C (carbon) [Fd-3m], Be-vacancy complex (v_C–Be_C), charge -2, spin 1, about C3v symmetry, nucleus: C with 4 C at 1.54 Å, 2.46 Å from the atom with the most spin, mean of 6 alike | DD-PBE0 on HSE06 geometries | A_iso(¹³C): 12.0 MHz | b(¹³C) (where A∥ = a + 2b): 1.79 MHz | net spin within the atom's Voronoi cell: 0.026 electrons
4H-silicon carbide [P6_3mc], Cl–Al complex (Cl_C–Al_Si), 4H polytype, charge -1, spin 1/2, on the hexagonal site of C and the quasi-cubic site of Si, about C1 symmetry, nucleus: C with 4 Si at 1.84 to 1.90 Å, 1.84 Å from the atom with the most spin | r²SCAN on HSE06 geometries (remark: in a test radical the isotropic part was over 25% off the all-electron value) | A_iso(¹³C): 37.0 MHz | b(¹³C) (where A∥ = a + 2b): 1.91 MHz
alpha-alumina, C–C complex (C_O–C_O), charge 0, spin 1, about C1 symmetry, nucleus: C with 1 C at 1.43 Å and 3 Al at 1.97 to 2.05 Å, part of the defect, 1.43 Å from the atom with the most spin | hybrid DFT (HSE06) | A_iso(¹³C): 2.93 MHz | b(¹³C) (where A∥ = a + 2b): -14.7 MHz | net spin within the atom's Voronoi cell: 0.596 electrons | net s-electron spin within the atom's projector augmented-wave sphere: 0.011 electrons | p-projected spin magnetization within the atom's PAW sphere: 0.305 electrons
alpha-quartz silica, Li–C complex (Li_i–C_O), charge 0, spin 1/2, about C1 symmetry, nucleus: C with 3 Si at 1.83 to 1.86 Å, part of the defect and with the most spin | DD-PBE0 on HSE06 geometries | A_iso(¹³C): 70.3 MHz | b(¹³C) (where A∥ = a + 2b): 69.5 MHz | net spin within the atom's Voronoi cell: 0.839 electrons